According to GGA-PBEsol, Ni3Sn4 (C2/m) (-1.2% uniaxial strain along [100]) has a strain energy of 1.262 meV atom⁻¹ and a uniaxial stress (+ tensile, − compressive) of -1.894 GPa.
According to non-SCC DFTB+LJ (tight binding), C$_{36}$H$_{32}$O$_4$ (P-1) has a theoretical E$_g$ (direct) of 4.496 eV.
At the GW (G0W0@r²SCAN) level, Ga$_2$Al$_3$PAs$_4$ (Imm2) shows a theoretical E$_g$ (direct) of 2.140 eV.
At the HSE06+D3(BJ) level, NbWMoSe$_6$ (Cm) (external pressure of 2 GPa) shows a volume of 18.6 Å³/atom.